Computed values

Compound, Symmetry, System, Theory, Calculated min. direct gap [eV]
indium aluminum antimonide (InAl₂Sb₃), P3m1, "(112̄0) slab, t_film = 9.0 Å", PBE0@PBE, 2.364
Al₃As₂Sb, I4̄m2, -, rSCAN, 1.482